With r2SCAN+rVV10 with HSE06 band edges, we obtain for the fcc Al(111)/monoclinic B₄C(010) interface (remark: this method failed a lab check: a barrier's change between two metals on one substrate) an n-type Schottky barrier of 1.87 eV and a p-type Schottky barrier of 1.92 eV.